DFT results

With HSE06 on r2SCAN geometries, we obtain for an In atom (bonded to 5 O; 3.19 Å from the defect) at interstitial H (charge -1; as a hydroxyl; nearest metals Zn at 2.4 Å, In at 2.8 Å, In at 2.9 Å, In at 3.0 Å and In at 3.1 Å) in a-In-Zn-O (cation ratio In:Zn = 2:1) (remark: such values missed their lab check, which had only other elements; a learned potential made the glass; metals trap two of the electrons, and in HSE06 such forms are almost never as stable as charge +1) a quadrupole coupling C_Q of ¹¹⁵In of 128 MHz.